CCHCHCHCC adsorbed on Cu(111) by r²SCAN+rVV10//rev-vdW-DF2 (remark: the same calculation in rev-vdW-DF2 missed its lab check) => reaction energy of formation from gaseous CH$_4$ and gaseous H$_2$ 10.08 eV
amorphous W39Si23N38, without spin by DFT-r2SCAN (remark: not checked against measurements; a learned potential made the glass) => mass per unit volume 10.99 g/cc, density of states at the Fermi level 0.27 states/(eV atom)